{"formula": "Sc3Ru2Ir", "sg": "P-3m1, No. 164", "case": "Ir-193 Moessbauer spectrometry", "xc": "DFT-r2SCAN", "isomer shift against Ir metal (Ir) [mm/s]": 1.38}